DFT results

| Formula | Symmetry | System | Theory | Remark | Result |
|---|---|---|---|---|---|
| orthorhombic In2Cu2Au2NiCo | Pmmm | 2 + 2 superlattice | r2SCAN | not the ground state | formation energy -0.01 eV/atom |
| orthorhombic VB (vanadium monoboride) | Pnma | - | MS1 | - | density of states within about 0.4 eV of the Fermi level 0.278 states/eV per atom |